PBEsol gives Y6SiTe3S2 (C2/m) a calculated band gap of 0.00 eV.

HSE06 predicts that the (010) surface of Ba2GeO2Te2 (P21/m) (6.4 Å film) has a calculated band gap of 2.85 eV.

PBEsol predicts that the (001) surface of TlCl (Fm-3m) (9.5 Å film) has a calculated band gap of 2.53 eV. As measured, bulk TlCl (CsCl structure, Pm-3m) has a band gap of 3.25 eV (4.2 K, indirect, X6+ to R6-).

HSE06 predicts that the Zr2TiN (11-20) surface (P6_3/mmc, No. 194) (6.3 Å slab) has a calculated band gap of 0.00 eV.

SOGGA gives the (100) surface of Cs3PtO4 (I4/mmm) (10.1 Å film) a calculated band gap of 0.00 eV.

BEEF-vdW predicts that the ordered NbW0.5Mo0.5 (1 1 0) surface (P4/mmm, No. 123) (6.8 Å slab) has a calculated band gap of 0.00 eV.

r2SCAN gives Ti3MoC3 (Cmcm, No. 63) a calculated band gap of 0.00 eV.

PBEsol gives the Sc3Pd2Cu (10-10) surface (P-3m1, No. 164) (11.9 Å slab) a calculated band gap of 0.00 eV.

r2SCAN gives Sc4ZrZn (P4/mmm, No. 123) a calculated band gap of 0.00 eV.

PBEsol gives the PtAg (0001) surface (R-3m, No. 166) (9.4 Å slab) a calculated band gap of 0.00 eV.

r2SCAN predicts that Pb3SSe2 (P2_1/m, No. 11) has a calculated band gap of 0.68 eV.

r²SCAN+SOC predicts that ScPd4Au5 (P-1, No. 2) has a calculated band gap of 0.00 eV.

r2SCAN gives the (110) surface of Sr3YZn4 (P4/mmm) (5.3 Å film) a calculated band gap of 0.00 eV.

HSE12s predicts that the Ag2SiTe3 (0 1 0) surface (Cmc2_1, No. 36) (7.6 Å slab) has a calculated band gap of 1.82 eV.

HSE06 predicts that YPd2Ge2 (I4/mmm) has a calculated band gap of 0.00 eV.

PBEsol gives SrAg2In5 (Immm) a calculated band gap of 0.00 eV.

BEEF-vdW predicts that Pt2Ni5Ga2 (C2/m, No. 12) has a calculated band gap of 0.00 eV.

HSE06 predicts that MoTlOCl4 (C2, No. 5) has a calculated band gap of 1.79 eV.

LDA gives Fe2PtAl3 (P4/mmm, No. 123) a calculated band gap of 0.00 eV.

HSE06 predicts that TaNbSn (I4mm, No. 107) has a calculated band gap of 0.00 eV.

HSE06 gives AgInGeO4 (I-4, No. 82) a calculated band gap of 2.22 eV.

HSE06 gives a (001) surface slab of NbRhPt3 (approximately 8 Å in thickness, {110}-oriented in the parent tetragonal frame, vanadium in place of the outermost niobium) a calculated band gap of 0.00 eV.

HSE06 predicts that Ca5MgTe5S (Cm, No. 8) has a calculated band gap of 2.40 eV.

PBEsol+DMFT predicts that the (11-20) surface of AgMnSe2 (R3m) (5.5 Å film) (remark: not the ground state) has a calculated band gap of 0.00 eV.

HSE06 predicts that KCl2F (P4/mmm, No. 123) has a calculated band gap of 4.11 eV.

evGW0@r²SCAN predicts that potassium trichloride (P-1, No. 2) has a calculated band gap of 5.76 eV.

LDA gives the (11-20) surface of Y2C electride (R-3m) (8.9 Å film) a calculated band gap of 0.00 eV. In experiments on bulk Y2C (R-3m), the band gap is 0 eV (metallic, no gap).

HSEsol predicts that In8As2PSb5 (Cm) has a calculated band gap of 0.00 eV.

r2SCAN predicts that the ordered W0.5Mo0.5Pd2 (1 1 0) surface (P4/mmm, No. 123) (7.7 Å slab) has a calculated band gap of 0.00 eV.

r2SCAN predicts that CdZn4SSe4 (I-4m2) has a calculated band gap of 1.67 eV.

HSE06 gives the Y2RhSn (0 1 0) surface (P2_1/m, No. 11) (3.9 Å slab) a calculated band gap of 0.00 eV.

rMS-RPBEl gives a (10-10) surface slab of TaAu5 (~13 Å slab cut parallel to the {11-20} planes of the hexagonal parent structure) a calculated band gap of 0.00 eV.